Computed values

Si0.5Ge0.5(100)-(2×1), with one H on each dimer atom versus amorphous SiO2 with 4.1 OH per nm², initial uptake of HfCl4 after the inhibitor (dimethylamino)trimethylsilane (100 Pa; a layer with a one-molecule gap in each cell wherever it stays), precursor partial pressure 10 Pa by transition-state theory on rev-vdW-DF2//r2SCAN+rVV10 (no better than guessing on published processes) (remark: this method missed its lab check on sticking probabilities; first steps on ideal surfaces, not a film's selectivity; one patch of a glass that a learned potential made; the limits are for a further step that takes 1 s or no time; the slab has a lower form; this approach missed its lab check on selectivity; uptake on SiO2 may be too high) → log10[r$_{uptake}$(H-terminated SiGe)/r$_{uptake}$(SiO$_2$)] at 150 °C (lower bound) -12.1, log10[r$_{uptake}$(H-terminated SiGe)/r$_{uptake}$(SiO$_2$)] at 250 °C (lower bound) -9.5, upper bound on log10 of the uptake rate ratio of H-terminated SiGe to SiO$_2$ at 150 °C -9.6, upper bound on log10 of the uptake rate ratio of H-terminated SiGe to SiO$_2$ at 250 °C -7.7